- monoclinic CdSnO₃ [#12], -3.6% biaxial strain in (001), no Poisson relaxation: DFT (PBE) theoretical bandgap energy 0.64 eV [measured: unstrained CdSnO3 (perovskite): band gap 3.0 eV]
- PdAuAgCd [R-3m], at 5 GPa: DFT (PBE) theoretical bandgap energy 0.00 eV
- HfSSe, sheet: revTPSS theoretical bandgap energy 0.80 eV
- BiScO3 [P4mm], at 12 GPa: GLLB-SC theoretical bandgap energy 3.03 eV